Simulation summary

| Compound | Space group | System | Theory | Result |
|---|---|---|---|---|
| MoRu7 | P-6m2 | - | DFT-PBEsol | volume 13.6 Å³/atom |
| Sc3BiTe2 | - | (001) film, about 12 Å thick (on the ordered crystal's own axes), with S for the outermost Te | DFT-PBEsol | mean distance to the nearest neighbour 2.749 Å; height between the outermost atoms 10.10 Å; distance from a replaced site to the nearest atom of the rest of the film 2.529 Å |
| K2 O2 Zn1 | Ibam, #72 | neutral Li interstitial (Li(i)), 30-atom host supercell | DFT-r2SCAN | theoretical widest gap near the Fermi level 2.295 eV; theoretical gap between filled and empty levels 0.000 eV |
| Au6Ag2Zn3 | C2/m | - | PET-OMat-S (machine-learned potential) | volume 17.0 Å³/atom |
| CdBr2 | R-3m | sheet, 1 layer | DFT (LDA) | electron effective mass 0.34 m_e |
| Ga8 P5 Sb3 | Pm, #6 | neutral antisite P on the Ga sublattice (PGa) (site 7 of 8), 32-atom host supercell | HSE03+SOC | theoretical widest gap near the Fermi level 0.650 eV; theoretical gap between filled and empty levels 0.650 eV |
| B2 Fe3 | P4/mbm, #127 | (101)-oriented surface, 3.8 Å thick | DFT-PBEsol | mean distance to the nearest neighbour 1.953 Å; distance between the film's outermost nuclei 3.020 Å; shortest distance between two atoms 1.749 Å |
| Au1 Fe2 Zr3 | - | (101)-oriented slab, around 9 Å in thickness, indices relative to the ordered structure's axes, outermost Fe exchanged for Co | DFT-PBEsol | work function 3.98 eV |